Compound, Symmetry, System, Method, Remark, Result
AgAt (silver astatide), "F-43m, cubic", -, r2SCAN meta-GGA, -, theoretical bandgap energy 0.92 eV
WGe, P213, -3% uniaxial strain along [111], DFT (PBEsol), without LO-TO splitting, highest phonon wavenumber at q = 0 (without LO–TO splitting) 314 cm⁻¹
BaAu2InSn, I-4m2, -, r2SCAN meta-GGA, -, bulk resistivity at room temperature 24.3 uOhm cm
ordered Ga0.25Al0.75P0.5As0.5, "R3m, rhombohedral", -, DFT (PBEsol), -, lowest optical-branch frequency at the BZ center (negative for an imaginary mode) 59.18 cm⁻¹
TiMo3S4Te4, P3m1, -0.5% uniaxial strain along [11-20], OFR2, -, average DOS within approximately ±0.4 eV of the Fermi level 0.345 states/eV per atom
Ba2CuNiGe6, "Amm2, orthorhombic", external pressure of 8 GPa, AM05, -, mean atomic volume 18.6 A^3/atom
HfRhPt, "P63/mmc, hexagonal", -, r2SCAN meta-GGA, -, "average DOS within approximately ±0.2 eV of the Fermi level 0.557 states/eV per atom; isotropically averaged Drude plasma energy 3.846 eV; ħω_p,ab 3.666 eV; c-axis unscreened plasma energy 4.182 eV; ρ0λ averaged over transport directions 14.57 10⁻¹⁶ Ω m²; basal-plane ρλ 18.26 10⁻¹⁶ Ω m²"
Ca2HgPb, "Fm-3m, cubic", in the Ca2HgGe lattice, DFT-LDA, -, average DOS within approximately ±0.2 eV of the Fermi level 0.233 states/eV per atom; mean Fermi speed 4.907 10⁵ m/s
ordered ZnSe0.125Te0.875, "P3m1, trigonal", "(10-10) in-plane biaxial strain of -3%, no out-of-plane cell relaxation", HSE06 hybrid DFT, without LO-TO splitting, highest phonon wavenumber at q = 0 (without LO–TO splitting) 241 cm⁻¹
B2 ScAg, Pm-3m, -, PET-OMAD-S (machine-learned potential), -, GH 32.17 GPa; polycrystalline Young's modulus (Hill) 85.75 GPa; elastic modulus C11 107.4 GPa; elastic modulus C12 74.56 GPa; elastic modulus C44 50.31 GPa; ω_max(Γ) of the simulation cell 212.7 cm⁻¹
Ba2TiGeO6, "Fm-3m, cubic", in the Sr2TiGeO6 lattice, DFT (PBEsol), -, mean distance to the closest neighbouring atom 2.068 Å; average nearest-neighbor distance at the 12-coordinate Ba site 2.718 Å
ordered Mg0.5Cd0.25Zn0.25S, "I-42m, tetragonal", -, DFT (PBEsol), doubtful, phonon thermal conductivity along the c-axis at 300 K 7.494 W/m-K